Ta4Pd(010) (space group Fmmm), 9.0 Å thick by HSE06 → WF 4.69 eV
TaWMo2(010) (space group Immm), 9.0 Å thick by rMS-RPBEl → WF 4.51 eV
Y3Rh2In (space group P4/mmm), (110) surface, 9.5 Å film by PBEsol → WF 3.52 eV
Co3NiCu3(11-20) (space group R3m), 3.7 Å thick by PBEsol → WF 4.57 eV
U2W(100) (space group I4/mmm), 5.1 Å thick by HSE06 → WF 3.23 eV
Pt5Zn2Al(100) (space group Pbam), 8.1 Å thick by r²SCAN → WF 4.87 eV
SrZn2Ge2(100) (space group P4/nmm), 6.5 Å thick by PBEsol → WF 4.03 eV
Hf3BSe3(010) (space group P21/m), 7.1 Å thick by r²SCAN → WF 4.27 eV
MgPt5Pd2(100) (space group I4/mmm), 3.9 Å thick by r²SCAN → WF 5.10 eV
MnRu2Sn (space group Fm-3m), (110) surface, 4.3 Å film by r2SCAN+rVV10 (remark: not the ground state; doubtful) → WF 4.43 eV
ZrTi3Te8, isolated sheet by r2SCAN+rVV10 → WF 4.98 eV
TaNbAgS4, neutral Ag-on-Nb antisite in a sheet, 28-atom cell by HSE12s+SOC (remark: doubtful) → WF 5.54 eV